Computed values

Sr2Au4InSn3 intermetallic (C222, orthorhombic), Pt_Au (site 2 of 3), substitution level 1/12 / mBEEF (remark: doubtful: it includes the strain energy of another functional's geometry) / substitution energy -0.4 eV
SrPt2O6 (P-31m), neutral O vacancy, 27-atom cell / r²SCAN / density of states within about 0.4 eV of the Fermi level 0.681 states/eV per atom
RbAg3CdC6N6 (P312), neutral N vacancy, 34-atom cell / DD-RSH-CAM / computed gap between filled and empty levels 3.659 eV / net spin moment of the cell 1 μB / largest spin moment on one atom 0.616 μB
Fe2CoPd3 (P4/mmm) / vdW-DF-C09 / density of states within about 0.2 eV of the Fermi level 0.990 states/eV per atom / spin polarisation near the Fermi level -73.93 % / largest spin moment on one atom 2.933 μB
rhombohedral bismuth triselenide (R-3m, rhombohedral), Ti_Bi, substitution level 1/14 / HSE06+D3(BJ) (remark: doubtful) / computed widest gap near the Fermi level 0.686 eV [measured: undoped Bi2Se3 (tetradymite, R-3m): band gap = 0.27 eV (298 K)]
La3N2S (P-3m1), (11-20) surface, 5.7 Å film / r²SCAN+SOC / computed band gap 0.0 eV
VNi5 intermetallic (Cmmm, orthorhombic) / PET-OMat-S (machine-learned potential) / bulk modulus 201 GPa
indium gallium aluminum phosphide (InGaAl4P6) (P1, triclinic) / WC / computed band gap 1.5 eV
Sc6Sn2O (P-3m1), (0001) surface, 10.2 Å film / r²SCAN+D3(BJ)-ATM / density of states within about 0.2 eV of the Fermi level 1.202 states/eV per atom
Cu3In2 intermetallic (P-3m1, trigonal) / SevenNet-0 (machine-learned potential) (remark: without LO-TO splitting) / highest zone-center phonon frequency 192 cm⁻¹
scandium silver fluoride (ScAgF4) (P21/c, monoclinic) / HSE06 / computed smallest direct gap 4.405 eV
orthorhombic Cu2GeSe3 (Imm2), Te substituting for Se (next to 2 Cu and 2 Ge), 1 in 15 / r²SCAN / density of states within about 0.4 eV of the Fermi level 0.160 states/eV per atom
ZnAlPS, (11-20) film, about 13 Å thick (on the ordered crystal's own axes), with As for the outermost P / PBEsol / computed band gap 1.7 eV
strontium ruthenium hydride (Sr2RuH6) (Fm-3m, cubic), (110) surface plane, slab thickness = 5.3 Å / HSE06 / surface energy 0.7 J/m²
Ba8Pd3P (R-3m), As substituting for P, 1 in 4 / r²SCAN / substitution energy -0.1 eV
indium gallium aluminum phosphide (In3Ga3AlP7) (R3m, rhombohedral), Cd_In (site 3 of 3), substitution level 1/9 / r²SCAN (remark: doubtful: the moment doesn't fit the electron count, so bands are partly filled on this k-mesh) / net spin moment of the cell 0.547 μB / largest spin moment on one atom 0.058 μB